Simulation summary

V₂CSi (space group R3̄m, No. 166), +0.75% (0001) biaxial strain by SevenNet-l3i5 (machine-learned potential) → mean atomic volume 11.6 Å3/atom
ordered Mg₀.₄Cd₀.₂Hg₀.₄S (space group I4̄m2, No. 119) by B3LYP → computed smallest direct gap 2.323 eV
CsLiTa2O6 (space group Fm-3m) by SevenNet-l3i5 (machine-learned potential) → formation enthalpy -2.44 eV atom⁻¹
Au₂GeO₂ (space group C2/c, No. 15) by DFT (PBE) (remark: without LO-TO splitting) → highest optical phonon frequency at Γ 499 cm⁻¹
TaNbCN (space group P3m1) by r2SCAN meta-GGA → electronic density of states near the Fermi level (within about 0.2 eV) 0.554 states/eV per atom, average Fermi velocity 3.538 10⁵ m/s
NiAu (space group R3̄m, No. 166), -3% (0001) biaxial strain by revPBE → net spin moment 0.21 μB/atom
ordered Sn₀.₅Ge₀.₅ (space group F4̄3m, No. 216) by DFT (PBEsol) → mean atomic volume 29.9 Å3/atom
Na2AgI3 (space group P-3m1), +0.8% biaxial strain in the (0001) plane by HSE06@PBE → computed smallest direct gap 3.596 eV
ordered PbS₀.₇₅Se₀.₂₅ (space group R3̄m, No. 166), -1% (0001) biaxial strain by DFT (PBEsol) → total energy per atom referenced to zero strain 1.384 meV/atom, mean in-plane stress σ_∥ (positive = tensile) -0.799 GPa
ordered Mg₀.₅Cd₀.₅SnO₃ (space group R3, No. 146), under uniaxial strain of +3% in the [0001] direction by r2SCAN meta-GGA → mean atomic volume 12.3 Å3/atom
FeAu₇ (space group Im3̄m, No. 229) by DFT (PBEsol) → electronic density of states near the Fermi level (within about 0.2 eV) 0.827 states/eV per atom, spin polarization P close to the Fermi level -55.59 %, maximum local spin moment 3.126 μ_B
ordered Ta₀.₅Nb₀.₅VO₅ (space group Pm, No. 6) by r2SCAN meta-GGA → formation enthalpy -2.70 eV atom⁻¹
Sr3PCl3 (space group Pm-3m) by PET-OMat-S (machine-learned potential) → bulk elastic modulus 34 GPa
W₂MoReSe₈ (space group Pm, No. 6), under uniaxial strain of +2.4% in the [100] direction by PBE+D3(BJ) → mean atomic volume 20.5 Å3/atom
BaCuB2O5 (space group C2) by DFT (PBE) → net spin moment 0.11 μB/atom
KAgO (space group I4/mmm, No. 139) by DFT (PBEsol) → conduction-band effective mass 0.55 mₑ
Heusler Ni₂MnSn by DFT-LDA → electronic density of states near the Fermi level (within about 0.2 eV) 0.673 states/eV per atom, average Fermi velocity 4.159 10⁵ m/s, spin polarization P close to the Fermi level -28.96 %, Voigt–Reuss–Hill shear modulus 37.63 GPa, polycrystalline Young's modulus (Hill) 105.7 GPa, c11 202.4 GPa
PdNi (space group R3̄m, No. 166), +0.75% (0001) biaxial strain by SevenNet-0 (machine-learned potential) → mean atomic volume 13.6 Å3/atom
Co3NiSb6As6 (space group R-3) by DFT (PBE) → net spin moment 0.00 μB/atom
YScAlN₃ (space group Imm2, No. 44), at 12 gigapascals by MACE-MPA-0+D3(BJ) (machine-learned potential) → mean atomic volume 10.8 Å3/atom
ordered Hf₀.₅Zr₀.₅Nb₂N₃ (space group C2/m, No. 12) by DFT (PBEsol) → electronic density of states near the Fermi level (within about 0.4 eV) 0.345 states/eV per atom
CdZnSnO₄ (space group Pmc2₁, No. 26), at 16 gigapascals by PBE+D3 → computed smallest direct gap 1.041 eV
GeTaCSn (space group Pmm2), on the lattice of GePbCSn by r²SCAN+rVV10 → electronic density of states near the Fermi level (within about 0.2 eV) 0.940 states/eV per atom, average Fermi velocity 2.669 10⁵ m/s
Hf2Ti6CN3 (space group C2/m) by PET-MAD-S 1.6 (machine-learned potential) → mean atomic volume 13.2 Å3/atom
CdScInO4 (space group R3m), +3% uniaxial strain along [0001] by PBE0 → computed smallest direct gap 3.155 eV
ordered Sn₀.₂₅Si₀.₇₅ (space group R3̄m, No. 166), with the lattice vectors of GeSi₃ by r2SCAN meta-GGA → electronic density of states near the Fermi level (within about 0.2 eV) 0.398 states/eV per atom, average Fermi velocity 9.813 10⁵ m/s
Sc₂SeTe₂, ultrathin sheet by HSE06 hybrid DFT → CBM depth below vacuum 4.76 eV
PtCu₆ (space group R3̄m, No. 166), at 10 gigapascals by WC → mean atomic volume 11.5 Å3/atom
HgPb3STe3 (space group Pmm2) by PET-OMat-S (machine-learned potential) → Voigt–Reuss–Hill shear modulus 13.91 GPa, polycrystalline Young's modulus (Hill) 35.67 GPa
ordered Hf₀.₇₅Zr₀.₂₅S₁.₂₅Se₀.₇₅ (space group Cm, No. 8), -0.5% (100) biaxial strain by PET-OMat-S+D3(BJ) (machine-learned potential) → mean atomic volume 22.6 Å3/atom
1:2 ordered perovskite barium magnesium niobate, at 2.5 gigapascals by WC → conduction-band effective mass 0.71 mₑ
ordered Ba₀.₅Sr₀.₅TiO₃ (space group Fm3̄m, No. 225) by MACE-MPA-0+D3(BJ) (machine-learned potential) → lowest optical-branch frequency at the BZ center (negative for an imaginary mode) -139.3 cm⁻¹